Computed values

| Crystal | Symmetry | System | Functional | Remark | E_f [eV] |
|---|---|---|---|---|---|
| Bi2SnCd | #122 | neutral Cd vacancy (VCd), 32-atom cell, from the pure elements | SOGGA | doubtful: it includes the strain energy of another functional's geometry | 0.66 |
| Ni3CoGe2Si2 | #38 | neutral Si vacancy (VSi) (10-fold site), 32-atom cell, from the pure elements | DFT (PBEsol) | - | 2.42 |
| CuPd7 | #225 | neutral Pd vacancy (VPd) (next to 2 Cu and 10 Pd), 32-atom cell, Pd-rich | r2SCAN meta-GGA | doubtful | 1.27 |
| SnNiZr4 | #124 | neutral Sn vacancy (VSn), 24-atom cell, from the pure elements | r2SCAN-L | doubtful: it includes the strain energy of another functional's geometry | 1.83 |
| RuCr2 | #227 | neutral Cr vacancy (VCr), 24-atom cell, Ru-rich | r2SCAN meta-GGA | - | 1.84 |
| Ga3InP3As | #38 | neutral H in an interstitial position (H(i)), 32-atom cell, from the pure elements | r2SCAN meta-GGA | - | 1.95 |
| Zn8SSe4Te3 | Pm | neutral Zn vacancy (site 6 of 8), 32-atom cell, from the pure elements | OFR2 | doubtful: it includes the strain energy of another functional's geometry | 2.93 |
| Mo2V | #63 | neutral vanadium vacancy (Vac(V)), 36-atom cell, Mo-rich | HSE06 hybrid DFT | doubtful: it includes the strain energy of another functional's geometry | 4.12 |